Simulation summary

r2SCAN meta-GGA predicts that CaNi2Sn2O7 [I4/mmm] (remark: not the ground state) has a computed band gap of 1.2 eV.
PBEsol+SOC gives Sc4NbV3Si4 [I-42m, tetragonal] a density of states within about 0.4 eV of the Fermi level of 0.863 states/eV per atom and a largest spin moment on one atom of 0.040 μB.